When Al3AuNb12 (Pmmm) is calculated with r2SCAN meta-GGA, the 4d-projected electron count per Nb site in the occupied bands is 4.3, the mean energy of the filled niobium 4d states measured from the Fermi level is -1.89 eV, the 5d-projected electron count per Au site in the occupied bands is 9.3, the mean energy of the filled gold 5d states measured from the Fermi level is -5.86 eV, the 3p-projected electron count per Al site in the occupied bands is 2.2 and the mean energy of the filled aluminum 3p states measured from the Fermi level is -2.54 eV.
When Al2Ga8In (C2/m) is calculated with r2SCAN meta-GGA, the 4p-projected electron count per Ga site in the occupied bands is 1.9, the mean energy of the filled gallium 4p states measured from the Fermi level is -3.91 eV, the 3p-projected electron count per Al site in the occupied bands is 1.9 and the mean energy of the filled aluminum 3p states measured from the Fermi level is -4.23 eV.
When Zr3TiAs2P2 (P3m1) is calculated with r2SCAN meta-GGA, the 4d-projected electron count per Zr site in the occupied bands is 3.1, the mean energy of the filled zirconium 4d states measured from the Fermi level is -3.08 eV, the 3d-projected electron count per Ti site in the occupied bands is 2.9, the mean energy of the filled titanium 3d states measured from the Fermi level is -2.47 eV, the 4s-projected electron count per As site in the occupied bands is 1.6 and the mean energy of the filled arsenic 4s states measured from the Fermi level is -11.25 eV.
When YMnIrGe2 (I-4m2) is calculated with r2SCAN meta-GGA, the 4d-projected electron count per Y site in the occupied bands is 2.2, the mean energy of the filled yttrium 4d states measured from the Fermi level is -2.82 eV, the 3d-projected electron count per Mn site in the occupied bands is 5.6, the mean energy of the filled manganese 3d states measured from the Fermi level is -3.10 eV, the 5d-projected electron count per Ir site in the occupied bands is 8.1 and the mean energy of the filled iridium 5d states measured from the Fermi level is -3.24 eV.